DFT (r2SCAN) predicts that Al diffusion along the coincidence interface of Rh(111) with Al-terminated α-Al2O3(0001) (coincidence-site match of 3:1 surface cells, θ = 30°, Al2O3 strain -2.2%, -2.2%) (remark: this method missed its lab check; an idealized interface; the cell's two interfaces act on each other across the thin layer) has a migration energy of the substitutional aluminum–rhodium vacancy complex along [-101] of 1.53 eV, a migration energy of the substitutional aluminum–rhodium vacancy complex along [1-21] of 1.53 eV, an Al interstitial/interstitialcy migration energy, [-101] direction of 1.69 eV and an Al interstitial/interstitialcy migration energy, [1-21] direction of 1.69 eV.
DFT (r2SCAN) gives an O atom (bonded to 4 In; 3.57 Å from the defect) at an O vacancy (charge +2; the missing O was bonded to 4 In; nearest metals In at 2.0 Å, In at 2.5 Å, In at 2.9 Å, In at 3.0 Å and Zn at 3.2 Å) in a-In-Zn-O (cation ratio In:Zn = 5:1) (remark: not checked against measurements; a learned potential made the glass; includes a lasting rearrangement of the glass; without the cell's charged background, about 0.2 eV higher per unit of positive charge; with the core hole its sign may differ) a ΔEB(O 1s, initial state) with respect to the pristine-film O average of -0.28 eV and an initial-state contribution to the O 1s binding energy shift, referenced to the same atom with no defect present of -0.03 eV.
r2SCAN ΔSCF on r2SCAN+rVV10 geometries gives a C atom (bonded to 2 H, C and Si) of intact adsorbed Si(nPr)(OMe)3 on bare TiN(100) (coverage 0.56 per nm²) (remark: not checked against measurements; the hole is probably overscreened in this small cell) a core-level C 1s binding-energy shift (relative to C bonded to 2 H, C and Si in gaseous Si(nPr)(OMe)3, after adding the adsorbate-free surface's work function) of -1.64 eV and a final-state (screening) part of the C 1s shift (relative to C bonded to 2 H, C and Si in gaseous Si(nPr)(OMe)3, after adding the adsorbate-free surface's work function) of -1.70 eV.
a mean-field microkinetic model on RPBE//rev-vdW-DF2 (worse than guessing on published processes) predicts that thermal TiBr4/SiCl4/H2 ALD of TiSi2 on C54-TiSi2(131) with Si/Ti termination (a < b < c setting) (doses: 10 Pa for 2 s then 100 Pa for 10 s then 100 Pa for 10 s, with 5 s purges) (remark: this model missed its lab check; some by-products' volatility is assumed; etching; that may be false, as this functional puts deposition too far uphill; the amount may depend on the film's assumed reach; etching may be this functional's error) has a net Si atom uptake per ALD cycle at 400 °C of -8.7 atoms/nm² and a net Ti atom uptake per ALD cycle at 400 °C of -4.3 atoms/nm².
RPBE on rescaled r2SCAN geometries predicts that an added oxygen atom in amorphous WN (most favorable site in a single supercell, 2.05, 2.05, 2.15 and 2.21 Å from nearby W atoms, zero-point energy not included) (remark: not checked against measurements; a learned potential made the glass) has a solution energy E_sol at the lowest-energy site (per atom, referenced to triplet O2 gas) of -2.05 eV.
r2SCAN on HSE06 geometries predicts that substitutional Co on the Al site in AlN (charge 0, spin 2, about Cs symmetry, nucleus: Al with 4 N at 1.89 to 1.90 Å, 3.11 Å from the atom with the most spin, mean of 2 alike) (remark: the isotropic part lacks core polarization) has an a_iso(²⁷Al) of 4.00 MHz and a ²⁷Al anisotropic hyperfine constant b (A∥ = a + 2b) of 0.81 MHz.
HSE06 on r2SCAN geometries gives a Ga atom (with a share of the trapped electrons; neighbours O at 1.89, 1.90 and 1.90 Å; nearest metal Ga at 2.45 Å; 1.54 Å from the defect) at an O vacancy holding one H (charge -1; as H on metal; the missing O was bonded to 3 Ga; nearest metals Ga at 1.5 Å, Ga at 1.7 Å, Ga at 2.0 Å, Ga at 3.1 Å and Ga at 3.3 Å) in amorphous Ga2O3 (remark: such values missed their lab check; a learned potential made the glass; metals trap two of the electrons) a gallium-71 quadrupolar coupling C_Q of -25.7 MHz and an EFG tensor asymmetry of 0.34.
PBE0-D3(BJ)//ωB97X-D3(BJ) predicts that the gas-phase dissociative ionization e⁻ + Ti(NMe2)3(O2CH) → Ti(NMe2)3 + O2CH⁺ (rearranged) + 2 e⁻ (remark: not checked against measurements) has a thermochemical threshold Eth(0 K) of 12.44 eV.